Simulation summary

r²SCAN+D4 run on rubidium chlorate (R3m) finished: highest Γ-point phonon frequency including LO-TO splitting = 1023 1/cm